amorphous SiO2 with 4.1×10¹⁴ OH/cm², reaction O-H* + MoO2Br2 → O-MoO2Br* + HBr, at a gas pressure of 10 Pa, in a 1.45 nm² simulation cell by transition-state theory on rev-vdW-DF2//r2SCAN+rVV10 (remark: not checked against measurements; one patch of a glass that a learned potential made; the slab has a lower form) => Arrhenius activation energy of desorption of the gaseous product (250 °C) 0.26 eV, log10 of the rate constant of desorption of the gaseous product in s⁻¹ (250 °C) 12.4
a-InGaZnO4 with OH coverage of 6.9 nm⁻², surface Ga atom (bonded to 5 O; 4.4 Å below the adsorbate-free surface's top heavy atom) beside intact adsorbed BCl3, θ = 0.86 nm⁻² by r2SCAN on r2SCAN+rVV10 geometries (remark: one small patch, and a learned potential made the glass; the surface is metastable, as it has a lower form; a bond of the surface opens) => Bader charge of Ga (ground state) 1.92 e, Bader charge of Ga (with the core hole, counting its charge) 2.30 e